Computed values

r²SCAN+rVV10 predicts that a surface F atom (bonded to Al; 0.1 Å below the adsorbate-free surface's top heavy atom; one of 3 alike) beside reacted HBr (split into Br (on Al) and H (on F)) on AlN(0001), with three F for every four top Al atoms (coverage 1.00 per nm²) (remark: the slab has an unscreened polarization field; other products may be lower) has a d_F-Al of 1.66 Å.